First-principles data

Compound  Space group  Functional  Result
Ra2AgO4  I4/mmm, #139  r2SCAN  magnetic moment 0.00 μB per atom
VCo2Zn  Fm-3m, #225  PBE  largest site-resolved magnetic moment 0.83 Bohr magnetons; saturation magnetic polarisation Js 0.00 T; absolute DOS spin polarization at EF 0.0 %; E(lowest non-FM order) − E(FM) -13 meV per magnetic atom
EuVN2  R-3m, #166  PBE  heat of formation -0.95 eV/atom
CsBi2F7  C2/m, #12  HSE06  calculated band gap Eg 5.41 eV